| formula | symmetry | system | functional | remark | result |
|---|---|---|---|---|---|
| Nb6Mn7 | R-3m | (10-11) surface, 8.2 Å film | r²SCAN | doubtful | work function 4.1 eV |
| Y3Co7Ni2 | C2/m | neutral Y-on-Ni antisite, 36-atom cell, from the pure elements | PET-OMat-S (machine-learned potential) | - | defect formation energy 1.3 eV |
| HfRh4Zn2Si | P4/mmm | Ge_Si, 1 in 4 | OFR2 | doubtful: it includes the strain energy of another functional's geometry | substitution energy E_sub 0.6 eV |
| Ag2CdP2S6 | C2/c | 2D form, 2 layers | HSE06+D3 | - | cleaving energy 0.3 J m⁻² |